DFT results

r2SCAN gives TiP-type zirconium monoarsenide a mean screening shift of the Zr 3d5/2 core level of -0.03 eV. r2SCAN gives TlZrN2 (P63/mmc) (element: Zr) a mean screening shift of the Zr 3d5/2 core level of 0.91 eV. r2SCAN predicts that ZrTaN2 (P63/mmc) (element: Zr) has a mean screening shift of the Zr 3d5/2 core level of -0.09 eV.